Simulation summary

DFT-r2SCAN run on ThNi2Ir3 (11-20) surface in P6/mmm, no spin finished: surface energy γ = 2.5 J m⁻²
DFT-r2SCAN run on Li24CuZn7P4 in P3m1 finished: mean atomic volume = 14 Å3/atom